DFT results

[HSE06 hybrid DFT] In3KS5 (C2/m, no. 12): computed Eg (direct) = 2.52 eV, bandgap calculated with spin–orbit coupling (SOC) = 2.43 eV